Within LDA, layered hexagonal MgMoN$_{2}$ (uniaxial strain ε = +1% along [11$\bar{2}$0]) is found to have a harmonic mean of the directional hole effective masses of 0.390 m0, an energy relative to the unstrained structure of 1.455 meV atom⁻¹ and a longitudinal stress in uniaxial tension (+) or compression (−) of 5.194 GPa.
CdHg$_{2}$Zn$_{2}$S$_{5}$ (R3m) was studied in r2SCAN, where its harmonic mean of the directional hole effective masses equals 0.336 m0.
Within HSE06+D3(BJ), C$_{4}$H$_{9}$P$_{7}$ (P2$_{1}$/m) (remark: doubtful) is found to have a harmonic mean of the directional hole effective masses of 1.830 m0.
Within r2SCAN+D3(BJ), InGa$_{7}$Se$_{5}$S$_{3}$ (P3m1) (biaxially strained by -3% in the (0001) plane) is found to have a harmonic mean of the directional hole effective masses of 0.484 m0, an energy relative to the unstrained structure of 18.58 meV atom⁻¹ and a mean biaxial stress (tension positive) of -4.293 GPa.
Within r2SCAN, Ga4Al2P3As3 (Pm) (+2.4% uniaxial strain along [100]) is found to have a harmonic mean of the directional hole effective masses of 0.205 m0, an energy relative to the unstrained structure of 5.030 meV atom⁻¹ and a longitudinal stress in uniaxial tension (+) or compression (−) of 3.141 GPa.
Within r2SCAN+D4, C$_{6}$Al$_{2}$Cl$_{10}$N$_{2}$S$_{4}$ (P$\bar{1}$) (uniaxial strain ε = -1% along [001]) (remark: doubtful) is found to have a harmonic mean of the directional hole effective masses of 2.781 m0.
Within mBJ, InGa$_{3}$Al$_{2}$N$_{6}$ (C222) is found to have a harmonic mean of the directional hole effective masses of 0.617 m0.
LaHO2 (P21/m) (on the lattice of TbHO2) was studied in PBEsol (remark: doubtful), where its harmonic mean of the directional hole effective masses equals 2.643 m0.
KLiSn$_{4}$Cl$_{10}$ (I422) (under 1.5 GPa) was studied in r2SCAN, where its harmonic mean of the directional hole effective masses equals 1.109 m0.
Within r2SCAN-L, InGaB$_{2}$As$_{4}$ (Cm) is found to have a harmonic mean of the directional hole effective masses of 0.148 m0 and a median of the energy distribution of optical transitions of 3.919 eV.
Within PBEsol, WTeO$_{6}$ (P6/mmm) (biaxially strained by -1.2% in the (11$\bar{2}$0) plane) (remark: doubtful) is found to have a harmonic mean of the directional hole effective masses of 1.605 m0.
Ge$_{6}$HfSe$_{8}$ (R$\bar{3}$) was studied in r2SCAN+rVV10, where its harmonic mean of the directional hole effective masses equals 2.246 m0.
Within PBEsol, Cu2ZnGeS4 (Ama2) is found to have a harmonic mean of the directional hole effective masses of 0.266 m0 and an energy relative to the ordered I$\bar{4}$ structure of 7.530 meV atom⁻¹.
Within MS-PBEl, InGaAlSb3 (Cm) is found to have a harmonic mean of the directional hole effective masses of 0.080 m0.
Within r2SCAN+rVV10, Sn2TiS6 (P-31m) is found to have a harmonic mean of the directional hole effective masses of 0.676 m0, a Hill shear modulus of 21.38 GPa, a polycrystalline Young's modulus (Hill) of 53.56 GPa, an elastic modulus C$_{11}$ of 127.2 GPa and an elastic modulus C$_{12}$ of 39.41 GPa.
Within r2SCAN, Ba2ZnO3 (Immm) (-1% uniaxial strain along [100]) (remark: doubtful) is found to have a harmonic mean of the directional hole effective masses of 1.662 m0.